Calculated properties

At the HSE level, Si(111)/MoSi2(110) heterointerface with N atoms occupying Si sites (1.95×10¹⁴ cm⁻²) (remark: another sort of site lies lower; an idealized interface; the same calculation in r2SCAN failed its lab check) shows an electron SBH of 0.57 eV and a SBH for holes of 0.58 eV.
At the r2SCAN+rVV10 with HSE06 band edges level, ML ZrNCl in contact with Pd(110) (remark: this method failed a lab check: a barrier's change between two contacts, against spectra) shows an n-SBH of 0.154 eV and a p-SBH of 2.727 eV.
According to r2SCAN with HSE06 band edges, Cr/Cd2SeTe(110) (remark: this method failed a lab check: a barrier's change between two contacts on one III–V crystal; this method failed a lab check: a barrier's change between two nitrides or other such compounds on Si or Ge) has an n-SBH of -0.40 eV and a p-SBH of 1.50 eV.
According to r2SCAN+rVV10 with HSE06 band edges, NbIr3(111)/HfS2(0001) (remark: this method failed a lab check: a barrier's change between two metals on one substrate) has an n-SBH of 0.24 eV and a p-SBH of 1.61 eV.
At the r2SCAN+rVV10 with HSE06 band edges level, monolayer phosphorene on Nb(110) (remark: the sheet didn't stay whole; this method failed a lab check: a barrier's change between two contacts, against spectra) shows an n-SBH of 0.336 eV and a p-SBH of 1.181 eV.
At the r²SCAN level, the NiSi0.5Ge0.5(010)/Si0.5Ge0.5(001) interface (remark: an idealized interface; this method failed its lab check) shows an electron SBH of 0.54 eV and a SBH for holes of 0.06 eV.
According to r2SCAN with HSE06 band edges, NbIr on Si(001) (remark: this method failed its lab check) has an n-SBH of 0.49 eV and a p-SBH of 0.62 eV.
At the r2SCAN with HSE06 band edges level, TaIr3/GaN(000-1) (remark: this method failed its lab check) shows an n-SBH of 2.27 eV and a p-SBH of 0.89 eV.
According to r2SCAN+rVV10 with HSE06 band edges, Ca(110)/rhombohedral LaAlO3(10-14) (remark: this method failed a lab check: a barrier's change between two metals on one substrate) has an n-SBH of 0.83 eV and a p-SBH of 4.41 eV.
At the r2SCAN with HSE06 band edges level, Ti3SiC2 on AlSb(001) (remark: this method failed a lab check: a barrier's change between two contacts on one III–V crystal; this method failed a lab check: a barrier's change between two nitrides or other such compounds on Si or Ge) shows an n-SBH of 0.90 eV and a p-SBH of 0.67 eV.
At the r2SCAN+rVV10 with HSE06 band edges level, InTe(100)/MgTe2(100) (remark: this method failed a lab check: a barrier's change between two metals on one substrate) shows an n-SBH of 0.90 eV and a p-SBH of 0.85 eV.
At the r2SCAN+rVV10 with HSE06 band edges level, hexagonal C(0001)/InPO4(112) (remark: this method failed a lab check: a barrier's change between two metals on one substrate) shows an n-SBH of 0.38 eV and a p-SBH of 4.15 eV.
At the r2SCAN with HSE06 band edges level, BePd/GaN(000-1) (remark: this method failed its lab check) shows an n-SBH of 2.16 eV and a p-SBH of 0.99 eV.
At the r2SCAN+rVV10 with HSE06 band edges level, PdTe(10-10)/Ba2MgWO6(110) (remark: this method failed a lab check: a barrier's change between two metals on one substrate) shows an n-SBH of 0.81 eV and a p-SBH of 3.48 eV.
According to r2SCAN+rVV10 with HSE06 band edges, LaPt2(111)/As2SO6(001) (remark: this method failed a lab check: a barrier's change between two metals on one substrate) has an n-SBH of 3.10 eV and a p-SBH of 2.62 eV.
According to r2SCAN+rVV10 with HSE06 band edges, Co2FeAl(110)/ZnSnP2(110) (remark: this method failed a lab check: a barrier's change between two metals on one substrate) has an n-SBH of 0.56 eV and a p-SBH of 1.16 eV.
According to r2SCAN+rVV10 with HSE06 band edges, Sb(0001) on YPO4(100) (zircon structure) has an n-SBH of 3.57 eV.
According to r2SCAN with HSE06 band edges, Ti2AlC/SiGe(110) (remark: this method failed its lab check) has an n-SBH of 0.43 eV and a p-SBH of 0.61 eV.
At the r2SCAN with HSE06 band edges level, VGe2/α-Ga2O3(0001) (remark: this method failed its lab check) shows an n-SBH of 0.69 eV and a p-SBH of 3.93 eV.
According to r2SCAN with HSE06 band edges, Ho/α-Ga2O3(11-20) (remark: this method failed its lab check; 4f levels left out) has an n-SBH of 0.65 eV and a p-SBH of 3.97 eV.
According to r2SCAN+rVV10 with HSE06 band edges, Fm-3m PtSn2(111) on R-3m SmSI(0001) (remark: this method failed a lab check: a barrier's change between two metals on one substrate; 4f levels left out) has an n-SBH of 0.70 eV and a p-SBH of 2.48 eV.
At the r2SCAN+rVV10 with HSE06 band edges level, TaAs(101)/V2O5(001) (remark: this method failed a lab check: a barrier's change between two metals on one substrate) shows an n-SBH of 0.29 eV and a p-SBH of 2.54 eV.
According to r2SCAN with hybrid band edges, amorphous Ta0.9Hf0.1O2.45 on monolayer MoS2 (remark: a learned potential made the glass; this method failed its lab check) has an electron barrier height of 1.193 eV and a hole barrier height of 2.344 eV.
According to r2SCAN with HSE06 band edges, LaOs2/6H-SiC(000-1) (remark: this method failed its lab check) has an n-SBH of 1.86 eV and a p-SBH of 1.05 eV.
According to r2SCAN with HSE06 band edges, Ti5Si3 on AlGaSb2(110) (remark: this method failed a lab check: a barrier's change between two contacts on one III–V crystal; this method failed a lab check: a barrier's change between two nitrides or other such compounds on Si or Ge) has an n-SBH of 0.27 eV and a p-SBH of 0.58 eV.
At the r2SCAN with HSE06 band edges level, Tl/GaP(001) (remark: this method failed a lab check: a barrier's change between two contacts on one III–V crystal; this method failed a lab check: a barrier's change between two nitrides or other such compounds on Si or Ge) shows an n-SBH of 1.57 eV and a p-SBH of 0.67 eV.
According to r2SCAN+rVV10 with HSE06 band edges, CuAl2(101)/Cu2HgGeS4(110) (remark: this method failed a lab check: a barrier's change between two metals on one substrate) has an n-SBH of 0.32 eV and a p-SBH of 0.76 eV.
According to r2SCAN with HSE06 band edges, Co2Si on β-Ga2O3(001) (remark: this method failed its lab check) has an n-SBH of 0.38 eV and a p-SBH of 3.80 eV.
According to r2SCAN with HSE06 band edges, CoSn2/AlGaAs2(110) (remark: this method failed its lab check) has an n-SBH of 0.74 eV and a p-SBH of 1.00 eV.
According to r2SCAN with HSE06 band edges, PtSb/β-Ga2O3(100) (remark: this method failed its lab check) has an n-SBH of 1.22 eV and a p-SBH of 2.96 eV.
According to r2SCAN with HSE06 band edges, ErPt3/AlN(0001) (remark: this method failed its lab check; 4f levels left out) has an n-SBH of 3.13 eV and a p-SBH of 2.48 eV.
At the r2SCAN with HSE06 band edges level, Ni2Ge/Ga2AsSb(001) (remark: this method failed a lab check: a barrier's change between two contacts on one III–V crystal; this method failed a lab check: a barrier's change between two nitrides or other such compounds on Si or Ge) shows an n-SBH of 0.22 eV and a p-SBH of 0.19 eV.